Calculated properties

Mg2Se5Zn3 [No. 119]; r2SCAN+rVV10; volume per atom: 23.9 Å³/atom
Mo3Ni3N [Fd-3m], (111) surface; r2SCAN+rVV10; surface formation energy: 2.84 J/m2
Ag3Al [No. 59]; DFT (r2SCAN); magnetization M: 0.00 Bohr magnetons per atom
CaGa2Ni4 [No. 136]; DFT (r2SCAN); ρ_calc: 7.01 g/cc; energy relative to the most stable decomposition products: 54 meV atom⁻¹; cohesion energy: 4.11 eV per atom; density of states at the Fermi level: 0.58 per eV per atom
BrI3Zr2 (013) surface [No. 31]; DFT (r2SCAN); surface formation energy: 0.13 J/m2
O5WZr [No. 15]; hybrid DFT (HSE06); theoretical smallest direct band-gap energy E_g,dir: 4.13 eV; theoretical energy gap including spin-orbit interaction: 4.08 eV; ρ_calc: 4.77 g/cc; energy relative to the most stable decomposition products: 86 meV atom⁻¹
Au6Pd (10-11) surface [No. 166]; DFT (r2SCAN); surface formation energy: 1.11 J/m2
rhombohedral Sb2Te3 [R-3m]; r2SCAN+D4; sliding energy barrier: 2.29 meV Å⁻²; energy barrier for interlayer sliding at the more resistant gap if two exist: 2.29 meV Å⁻²
wurtzite ZnO [P63mc]; r2SCANh; formation energy: -1.67 eV per atom; vs experiment: formation enthalpy -83.17 kcal/mol, or -1.803 eV/atom (powder, 298 K, inactive, BET 0.5 m2/g)
Sc8NiCu2 [C2/m]; DFT (r2SCAN); volume per atom: 20.1 Å³/atom
Ca2CoN2Ni [No. 47]; DFT (r2SCAN); maximum local magnetic moment: 1.38 μ_B; magnetisation μ_0M: 0.00 T; energetic preference for ferromagnetism over the lowest-lying alternative ordering: -142 meV per magnetic atom
Hf4ZnGa11 [P4mm], neutral Hf vacancy, Hf-rich; DFT (r2SCAN); E_f: 1.93 eV
CuGa3As2Te2 [P-4m2]; DFT (r2SCAN); ρ_calc: 5.64 g/cc; energy relative to the most stable decomposition products: 16 meV atom⁻¹; cohesion energy: 3.22 eV per atom
LuCuTe2 [P3m1]; r2SCAN+rVV10; ρ_calc: 7.58 g/cc; energy relative to the most stable decomposition products: 37 meV atom⁻¹; cohesion energy: 4.37 eV per atom
LaOSi [No. 129]; DFT (r2SCAN); theoretical band gap E_g: 0.00 eV
chalcopyrite As2BeSn [No. 122]; QSGW with the vertex; bandgap E_g (QSGW + vertex): 1.59 eV; vertex-corrected QSGW direct band gap: 1.86 eV